Calculated properties

At the r2SCAN+rVV10 level, Ca2SBr2 (space group Pnma, No. 62) shows a calculated band gap of 2.9 eV.

At the r²SCAN level, BaAuInO4 (space group P-1, No. 2) shows a calculated band gap of 2.3 eV.

According to HSE, Mg2HfSe4 (space group Cmmm, No. 65) has a calculated band gap of 1.8 eV.

According to r2SCAN+rVV10, NbWS5 (space group Pmn2_1, No. 31) has a calculated band gap of 0.0 eV.

At the r2SCAN+rVV10 level, Ni2CuC2 (space group R-3m, No. 166) shows a calculated band gap of 0.0 eV.

At the r2SCAN+rVV10 level, Mo4Te3 (space group C2/m, No. 12) shows a calculated band gap of 0.0 eV.

At the r2SCAN+rVV10 level, ZrN2O5 (space group P-1) shows a calculated band gap of 4.0 eV.

At the r2SCAN+U level, RbAgFeF6 (space group Pnma, No. 62) shows a calculated band gap of 0.8 eV.